DFT results

ScInAlGaO6 [R3] / GGA-PBE (remark: doubtful: it includes the strain energy of another functional's geometry) / ΔH_mix relative to ScInAl2O6 (R3) and ScInGa2O6 (R3) 6.321 meV per atom